Task: estimate the DFT-HSE06 result for Sr2Cu2SSeF2 in P4mm.
Answer: calculated largest eigenvalue gap in the neighborhood of the Fermi level 2.670 eV and calculated HOMO-LUMO gap 2.670 eV